With PBEsol at r2SCAN's lattice, we obtain for the carbon–oxygen complex (C_Al–O_i) in corundum (Al2O3) (charge -1, C1 symmetry, local vibrational mode: the highest of 3, shared by the defect's O and C) (remark: its lab check passed, but had no case like this) a ν_harm of 1959 1/cm.
With PBEsol, we obtain for the band of the Si-Si stretch of SiH3 bonded to Si (mixed with the motion of the slab's own bonds; one mode per cell) at the reacting site after the step SiH4(g) → SiH3* + H* (at two bonded surface atoms (bare Si and bare Si)) on otherwise hydrogen-terminated Si(110) surface (1.3 nm² supercell) (remark: the product may have lower forms; less sure, as it couples to atoms that were held) a ν̃_harm of 443 1/cm.